crystal & space group & case & method & remark & result & expt. \\
\hline
wurtzite CdS & P63mc & -1.2% biaxial strain in the (11-20) plane & GGA-PBEsol & - & lattice strain perpendicular to the (11$\bar{2}$0) planes 1.406 % & - \\
ScInO3 & R32 & - & GGA-PBE & - & unit cell dimension a 5.451 Å; lattice parameter c 14.63 Å; ρ 5.500 g cm⁻³; mean nearest-neighbor separation 2.113 Å; smallest first-neighbour distance of oxygen 2.086 Å; d$_{max}$ from O to its first coordination shell 2.294 Å & - \\
Al1 Cl2 Cr1 O2 & Pmm2 & +1.5% uniaxial deformation along [010] & LDA+U & doubtful & directional harmonic mean hole mass ⟨1/m$_{h}$*⟩⁻¹ 1.251 m_0 & - \\
As6 Mo2 Ta1 W1 & Cm & -1.5% uniaxial deformation along [010] & GGA-PBEsol & - & unit cell dimension a 13.38 Å; b 3.219 Å; lattice parameter c 9.665 Å; ρ 9.713 g cm⁻³; mean nearest-neighbor separation 2.525 Å; smallest first-neighbour distance of tungsten 2.510 Å & - \\
GeSi3 & P3m1 & -0.8% uniaxial strain along [0001] & GFN1-xTB (tight binding) & - & E$_{strained}$ − E$_{unstrained}$ 0.661 meV per atom; applied uniaxial stress (σ > 0 for tension) -1.182 GPa & - \\
Se1 Te3 W2 & P$\bar{3}$m1 & - & HSE06@PBE & - & calculated bandgap energy 1.0 eV & - \\
Ga3AlPAs3 & Amm2 & -1.6% uniaxial strain along [010] & LDA & - & average electron effective mass 0.08 m_0 & - \\
Sb3Fe2AlO9 & Cmmm & - & GGA-PBEsol & - & calculated bandgap energy 0.0 eV & - \\
Ge1 Pd1 Pt1 Si1 & Pm & (001) biaxial strain, ε = +2% & PET-OMAD-S (machine-learned potential) & - & E$_{strained}$ − E$_{unstrained}$ 7.990 meV per atom; average of the two in-plane principal stresses (tension taken as positive) 4.097 GPa & - \\
Si4 Ti3 Zr1 & Pm & (100) biaxial strain, ε$_{∥}$ = +3%, ε$_{⊥}$ = 0 & PET-OMAD-S (machine-learned potential) & - & E$_{strained}$ − E$_{unstrained}$ 27.63 meV per atom; average of the two in-plane principal stresses (tension taken as positive) 9.027 GPa & - \\
C1 O6 Si2 & C222 & - & LDA & doubtful & directional harmonic mean hole mass ⟨1/m$_{h}$*⟩⁻¹ 2.421 m_0 & - \\
Al4 Mn1 & Im$\bar{3}$m & in the unit cell of MnGa$_{4}$ & LDA & - & net magnetization 0.0 μB/atom & - \\
Ba1 Ca1 O6 Ti2 & Fm$\bar{3}$m & - & PBE0 & - & calculated bandgap energy 4.0 eV & - \\
Ag4 Al1 Ga7 & Amm2 & - & GGA-PBEsol & - & formation enthalpy 0.0 eV/atom & - \\
α-HGaO$_{2}$ & - & -0.75% uniaxial deformation along [010] & GGA-PBEsol & - & d$_{max}$ from H to its first coordination shell 1.043 Å; avg. transverse strain ε$_{T}$ 0.185 % & - \\
tetragonal PtS & - & - & GGA-PBEsol & - & lowest zone-center optical phonon frequency (negative if imaginary) 107.3 1/cm & - \\
TiSi3C4 & P-4m2 & - & LDA & doubtful: it includes the strain energy of another functional's geometry & formation enthalpy -0.2 eV/atom & - \\
Mg2SSe & P-4m2 & +0.8% uniaxial strain along [001] & PBE0 & - & calculated bandgap energy 4.5 eV & - \\
N1 W1 & P6$_{3}$mc & - & GGA-PBE & doubtful: it includes the strain energy of another functional's geometry & formation enthalpy -0.4 eV/atom & N1 W1 (phase not stated): formation enthalpy -24 kJ/mol \\
Co1 Ru1 Si4 & R$\bar{3}$m & - & LAK & doubtful: the average over energy may be far from the value at the Fermi level itself, and can even change the other way & DOS near E$_{F}$ (about ±0.2 eV) 0.273 states/eV per atom & - \\
B2 H8 Mg1 & P$\bar{3}$m1 & - & r²SCAN+D3(BJ) & doubtful: it includes the strain energy of another functional's geometry & formation enthalpy -0.1 eV/atom & - \\
CrNbCN & R3m & - & GGA-PBE & - & unit cell dimension a 3.089 Å; lattice parameter c 14.60 Å; ρ 7.058 g cm⁻³; mean nearest-neighbor separation 2.102 Å; smallest first-neighbour distance of chromium 2.019 Å; d$_{max}$ from Cr to its first coordination shell 2.241 Å & - \\
altaite (PbTe) & - & +1.5% uniaxial deformation along [111] & GGA-PBE & - & calculated bandgap energy 0.7 eV & unstrained PbTe (rock-salt, Fm-3m): band gap 0.3 eV \\
Ge2 Hf1 O8 Zr1 & P2 & (100) biaxial strain, ε = +1% & PET-MAD-S 1.6 (machine-learned potential) & - & E$_{strained}$ − E$_{unstrained}$ 1.753 meV per atom; average of the two in-plane principal stresses (tension taken as positive) 2.279 GPa & - \\